Calculated properties

[r2SCAN+U+rVV10] Bi3CuO6 (P2/m, no. 10): calculated bandgap = 0.73 eV